Calculated properties

a Σ11(332) grain boundary in Ir with Cl for its roomy atom and Cl for its tight atom
functional: LDA (CP2K, on a learned potential's structure)
area-specific resistance (ASR): 0.7596 fΩ m²